Calculated properties

When a ferroelectric Pca2_1 Hf0.5Zr0.5O2(001) film sandwiched between Mo(110) electrodes under short-circuit conditions (8 cation planes thick, ordered alloy, bcc Mo strained to fit the film, abrupt single-domain model, polarization counted from cubic fluorite, with Ru in place of the metal of the electrode's first plane at its top interface, polarized toward the top interface, planes counted from the interface that the polarization points away from) is calculated with r²SCAN+rVV10 (remark: not checked against measurements; an electrode reconstructed), the N(E_F) in cation plane 1 is 0.084 per eV per cation, the N(E_F) in cation plane 2 is 0.0041 per eV per cation, the N(E_F) in cation plane 3 is 0.00021 per eV per cation, the N(E_F) in cation plane 4 is 1.8e-05 per eV per cation, the N(E_F) in cation plane 5 is 4.6e-05 per eV per cation and the N(E_F) in cation plane 6 is 0.00055 per eV per cation. When a shorted thin-film capacitor of wurtzite-structured AlN(0001) with Ti-terminated TiN(111) as top and bottom electrodes (8 cation planes thick, rock-salt TiN strained to fit the film, abrupt single-domain model, with 1/3 N removed for each outermost cation at its top interface, polarized away from the top interface, planes counted from the interface that the polarization points away from) is calculated with r²SCAN+rVV10 (remark: not checked against measurements), the N(E_F) in cation plane 1 is 0.086 per eV per cation, the N(E_F) in cation plane 2 is 0.0032 per eV per cation, the N(E_F) in cation plane 3 is 0.00031 per eV per cation, the N(E_F) in cation plane 4 is 3.3e-05 per eV per cation, the N(E_F) in cation plane 5 is 2.6e-05 per eV per cation and the N(E_F) in cation plane 6 is 0.00015 per eV per cation. We ran r²SCAN+rVV10 on FE Hf0.5Zr0.5O2(111) (Pca2_1) between (111)-oriented platinum plates with no voltage across them (6 cation planes thick, ordered alloy, fcc Pt strained to fit the film, abrupt single-domain model, polarization counted from cubic fluorite, with 1/2 O added for each outermost cation at its top interface, polarized toward the top interface, planes counted from the interface that the polarization points away from) (remark: not checked against measurements; an electrode reconstructed; the film became distorted at an interface) and found that its N(E_F) in cation plane 1 is 0.026 per eV per cation, its N(E_F) in cation plane 2 is 0.0017 per eV per cation, its N(E_F) in cation plane 3 is 9.1e-05 per eV per cation, its N(E_F) in cation plane 4 is 0.00013 per eV per cation, its N(E_F) in cation plane 5 is 0.0022 per eV per cation and its N(E_F) in cation plane 6 is 0.025 per eV per cation. We ran r²SCAN+rVV10 on FE HfO2(111) (Pca2_1) between (111)-oriented chromium plates with no voltage across them (6 cation planes thick, bcc Cr strained to fit the film, abrupt single-domain model, polarization counted from cubic fluorite, planes counted from the interface that the polarization points away from) (remark: not checked against measurements; the electrode is strained by up to 5.6%) and found that its N(E_F) in cation plane 1 is 0.072 per eV per cation, its N(E_F) in cation plane 2 is 0.0036 per eV per cation, its N(E_F) in cation plane 3 is 0.00020 per eV per cation, its N(E_F) in cation plane 4 is 0.00033 per eV per cation, its N(E_F) in cation plane 5 is 0.0056 per eV per cation and its N(E_F) in cation plane 6 is 0.12 per eV per cation. When a shorted FeCAP made of (001)-oriented Pca21 Hf0.5Zr0.5O2 and (111)-oriented, vanadium-terminated VN electrodes (8 cation planes thick, ordered alloy, rock-salt VN strained to fit the film, abrupt single-domain model, polarization counted from cubic fluorite, polarized from bottom to top, with one O moved from the film's outermost layer into the electrode at the bottom interface, one per 79 Å², neutral cell, planes counted from the interface that the polarization points away from) is calculated with r²SCAN+rVV10 (remark: not checked against measurements; an electrode reconstructed; the defect may be spread over several sites), the N(E_F) in cation plane 1 is 0.084 per eV per cation, the N(E_F) in cation plane 2 is 0.0044 per eV per cation, the N(E_F) in cation plane 3 is 0.00038 per eV per cation, the N(E_F) in cation plane 4 is 2.7e-05 per eV per cation, the N(E_F) in cation plane 5 is 5.6e-05 per eV per cation and the N(E_F) in cation plane 6 is 0.00067 per eV per cation.